Computed values

non-crystalline InGaZnO₄ formed by cooling at 3 kelvin per picosecond, O atom (bonded to 1 In, 2 Ga and 1 Zn; 2.87 Å from the defect) at an O vacancy holding one H (charge +1; as H on metal; the missing O was bonded to 2 In, 1 Ga and 1 Zn; nearest metals Ga at 1.6 Å, Zn at 2.0 Å, In at 2.2 Å, In at 2.6 Å and Zn at 3.3 Å); r2SCAN meta-GGA (remark: such values missed their lab check; a learned potential made the glass); oxygen-17 quadrupolar coupling C_Q 1.95 MHz; asymmetry ηQ of the quadrupole coupling tensor 0.84